Simulation summary

Formula; Space group; System; Functional; Remark; Work function φ [eV]
(101)-oriented Zn5SrBa4 surface; #123; 11.6 Å thick layer; r2SCAN+SOC; -; 2.81
Sn4CaSe6; -; thin film exposing the (100) face, film thickness ~9 Å, plane indexed on the ordered lattice, Te replacing the outermost Se atoms; HSE06; -; 4.98
(110)-oriented NiRh8 surface; #139; 22.5 Å thick layer; HSE06; -; 5.19
HfZrTaS6; Cm; sheet, 1 layer; r2SCAN+D3(BJ); doubtful; 5.28
(010)-oriented Bi2Sr2O2Te3 surface; #12; 6.4 Å thick layer; vdW-DF2; -; 4.31
ZrTi2Sn2Se10; -; neutral Sn vacancy in a sheet, 30-atom cell; BEEF-vdW; doubtful; 5.88
(110)-oriented Ti4CO surface; #109; 9.9 Å thick layer; PBEsol; -; 3.33
YZrZn2; Fm-3m; (110) surface, 7.2 Å film; PBEsol; -; 3.77
Mo2TiS6; #8; 2D slab, layer count 2; LDA; doubtful; 6.24
Hf4S5SeTe2; Pm; sheet, 2 layers; rev-vdW-DF2; doubtful; 5.08
Sr2Ag; Pnma; (001) surface, 11.1 Å film; PBEsol; -; 2.59
Pt2RhTi3; -; thin film exposing the (110) face, t_film ≈ 8 Å, surface ∥ parent {110}_tet; r2SCAN; -; 4.16
TaIr; I41/amd; (101) surface, 10.6 Å film; r2SCAN; -; 4.87
(100)-oriented Ru2USi2 surface; #139; 8.2 Å thick layer; N12; not the ground state; 4.03
(100)-oriented Al3Cu4Ir3 surface; #10; 11.3 Å thick layer; vdW-DF-C09; -; 4.49
Ti2Se3; R-3c; (10-11) surface, 10.3 Å film; LDA; -; 5.19
(11-20)-oriented Al2CuAg2 surface; #160; 7.1 Å thick layer; r2SCAN+rVV10; -; 4.33
CuPdCa3; -; thin film exposing the (010) face, film thickness ~8 Å, plane indexed on the ordered lattice, Sr replacing the outermost Ca atoms; HSE06; doubtful: this k-mesh is coarse for a metal; 2.77
ScTi3In3; P63/m; (0001) surface, 4.7 Å film; r2SCAN+SOC; -; 4.19
TaMoSi; Pnma; (100) surface, 13.6 Å film; BEEF-vdW; -; 3.83
AlAuTi; -; thin film exposing the (11-20) face, roughly 11 Å in thickness, outermost Al sites occupied by In; HSE06; -; 4.50
SnAg5; -; thin film exposing the (010) face, approximately 9 Å thick, {110} in cubic notation, with copper replacing the outermost silver; HISS; doubtful; 4.19
PtAuAgZn; P4mm; (110) surface, 4.1 Å film; optB88-vdW; -; 4.87
(100)-oriented Cu2Ti surface; #63; 15.7 Å thick layer; r2SCAN+D3(BJ)-ATM; -; 4.88